First-principles data

Na on Mo's site in 3R-MoS2 (R3m) was studied in DD-RSH-CAM, where its shortest Na–S bond length, q = 0 equals 2.57 Å, its Δr(Na) from the lattice site, q = 0 equals 0.06 Å, its shortest Na–S bond length, q = -1 equals 2.57 Å, its Δr(Na) from the lattice site, q = -1 equals 0.03 Å, its shortest Na–S bond length, q = -2 equals 2.56 Å and its Δr(Na) from the lattice site, q = -2 equals 0.04 Å.